{"formula": "ilmenite-type ZnSnO3", "sg": "R-3", "case": "W substituting for Zn, 1 in 8", "xc": "DFT-HSE06", "substitution energy [eV]": 2.55}
{"formula": "TeP2O6ClF", "sg": "P3", "xc": "DFT (LDA)", "remark": "doubtful: it includes the strain energy of another functional's geometry", "formation energy [eV per atom]": -1.98}
{"formula": "Sc2Ir2O7", "sg": "Fd-3m", "case": "V substituting for Ir, 1 in 8", "xc": "DFT-HSE06", "density of states within about 0.4 eV of the Fermi level [states/eV per atom]": 0.054, "spin polarisation near the Fermi level [%]": -91.37, "net spin moment of the cell [μB]": 4, "largest spin moment on one atom [μB]": 0.584}
{"formula": "BaMgAuZn", "sg": "R3m", "case": "(11-20) surface, 4.7 Å film", "xc": "DFT-r2SCAN", "surface energy [J/m²]": 0.67}